Calculated properties

Task: estimate the DFT-r2SCAN result for the F_Cu + H_i defect complex in Cu in Fm-3m, No. 225 (pair at 2.40 Å in a cell of 108 lattice sites, no bridging host atoms, 5 Cu in the first shell of H).
Answer: shortest H-Cu interatomic distance 1.78 Å